Computed values

Mg3Y3PtSi2 (P-62m) | PET-OMat-S (machine-learned potential) | minimum optical phonon frequency ω_min at the Γ point (imaginary modes negative): 101.5 cm^-1
La5As4S (I4/mmm, No. 139) | PET-OMat-S (machine-learned potential) | minimum optical phonon frequency ω_min at the Γ point (imaginary modes negative): 42.53 cm^-1
Ti5FeN6 (C2/m, No. 12) | PBEsol (remark: not the ground state) | minimum optical phonon frequency ω_min at the Γ point (imaginary modes negative): 77.15 cm^-1
CoCu3 (P-6m2, No. 187) | r2SCAN | minimum optical phonon frequency ω_min at the Γ point (imaginary modes negative): 76.39 cm^-1
ordered Cd0.8Hg0.2Se (R3m, No. 160) | MACE-MPA-0+D3(BJ) (machine-learned potential) | minimum optical phonon frequency ω_min at the Γ point (imaginary modes negative): 16.85 cm^-1
PdTl2F6 (P-3m1, No. 164) | PBEsol | minimum optical phonon frequency ω_min at the Γ point (imaginary modes negative): 34.87 cm^-1
Ag7Al (I4/mmm, No. 139) | PET-OMat-S (machine-learned potential) | minimum optical phonon frequency ω_min at the Γ point (imaginary modes negative): 69.94 cm^-1
Mg2VI6 (C2/m, No. 12) | rVV10 | minimum optical phonon frequency ω_min at the Γ point (imaginary modes negative): 44.91 cm^-1
Hg2Zn3Te5 (Cm) | Stillinger-Weber (force field) | minimum optical phonon frequency ω_min at the Γ point (imaginary modes negative): 41.76 cm^-1
ordered K1.5Na1.5Bi (P3m1, No. 156) | PBEsol | minimum optical phonon frequency ω_min at the Γ point (imaginary modes negative): 30.31 cm^-1
Sc4RhPd2Ga (R-3m, No. 166) | PBEsol | minimum optical phonon frequency ω_min at the Γ point (imaginary modes negative): 65.43 cm^-1
Pd5Al6 (C2/m, No. 12) | PBEsol (remark: doubtful: it relaxed to a cell whose proportions differ from the given one's by over 8%) | minimum optical phonon frequency ω_min at the Γ point (imaginary modes negative): 99.57 cm^-1
In2Ga3AsSb4 (Imm2) | PET-OMAD-S (machine-learned potential) | minimum optical phonon frequency ω_min at the Γ point (imaginary modes negative): 36.71 cm^-1
WCo5Pt6 (Cmmm, No. 65) | EAM (force field) | minimum optical phonon frequency ω_min at the Γ point (imaginary modes negative): 77.80 cm^-1
V4Mo3 (R-3m, No. 166) | PBEsol | minimum optical phonon frequency ω_min at the Γ point (imaginary modes negative): 171.4 cm^-1
Pd3Au2In2Sn (R3m, No. 160) | PET-OMAD-S (machine-learned potential) | minimum optical phonon frequency ω_min at the Γ point (imaginary modes negative): 36.95 cm^-1
Sc5Zn4Al (P4/mmm, No. 123) | PET-OMat-S (machine-learned potential) | minimum optical phonon frequency ω_min at the Γ point (imaginary modes negative): 72.35 cm^-1
TiTa4W5 (P4/mmm, No. 123) | EAM (force field) | minimum optical phonon frequency ω_min at the Γ point (imaginary modes negative): 52.07 cm^-1
Ga2SSeTe (Cc, No. 9) | PBEsol | minimum optical phonon frequency ω_min at the Γ point (imaginary modes negative): 46.19 cm^-1
MgScZn3 (Cmcm, No. 63) | MACE-MPA-0 (machine-learned potential) | minimum optical phonon frequency ω_min at the Γ point (imaginary modes negative): 54.73 cm^-1
Pd5Ag4 (I4/mmm, No. 139) | PBEsol | minimum optical phonon frequency ω_min at the Γ point (imaginary modes negative): 112.4 cm^-1
Nb2In5 (P4/mbm) | PBEsol | minimum optical phonon frequency ω_min at the Γ point (imaginary modes negative): 55.60 cm^-1
NiAu4Ag (P4/mmm, No. 123) | PBEsol | minimum optical phonon frequency ω_min at the Γ point (imaginary modes negative): 50.98 cm^-1
Mn4GaC2As (P-6m2, No. 187) | PET-OMat-S (machine-learned potential) | minimum optical phonon frequency ω_min at the Γ point (imaginary modes negative): 70.31 cm^-1
Ru5PdGa6 (Immm, No. 71) | PET-OMat-S (machine-learned potential) | minimum optical phonon frequency ω_min at the Γ point (imaginary modes negative): 90.37 cm^-1
Pt2CuGa (I4/mmm) | PBEsol | minimum optical phonon frequency ω_min at the Γ point (imaginary modes negative): 86.17 cm^-1
Zr4Zn2S (C2/m, No. 12) | PBEsol | minimum optical phonon frequency ω_min at the Γ point (imaginary modes negative): 89.19 cm^-1
Ti3V2N4 (C2/m, No. 12) | PBEsol | minimum optical phonon frequency ω_min at the Γ point (imaginary modes negative): 191.0 cm^-1
Sr3SSe2 (P-3m1, No. 164) | PET-OMat-S+D3(BJ) (machine-learned potential) | minimum optical phonon frequency ω_min at the Γ point (imaginary modes negative): 80.54 cm^-1
ScZrCu4Ga2 (P-6m2) | PET-MAD-S 1.6 (machine-learned potential) | minimum optical phonon frequency ω_min at the Γ point (imaginary modes negative): 104.5 cm^-1
Ta3MnRu2 (P4/mmm, No. 123) | MACE-MPA-0 (machine-learned potential) | minimum optical phonon frequency ω_min at the Γ point (imaginary modes negative): 60.70 cm^-1
CrCuAl (P4/nmm) | PBEsol | minimum optical phonon frequency ω_min at the Γ point (imaginary modes negative): 146.9 cm^-1